Computed values

formula; case; functional; remark; C_Q(¹⁷O) [MHz]
InGaZnO4 (amorphous, low density, 5.24 g/cm³); "O atom (bonded to 1 In, 1 Ga and 1 Zn; 2.89 Å from the defect) at an O vacancy holding two H (charge 0; as two H on metals; the missing O was bonded to 2 Ga and 2 Zn; nearest metals Ga at 1.8 Å, Zn at 2.1 Å, Ga at 2.7 Å, Zn at 2.7 Å and Zn at 3.6 Å)"; HSE06 on r2SCAN geometries; "such values missed their lab check; a learned potential made the glass; includes a lasting rearrangement of the glass"; 3.58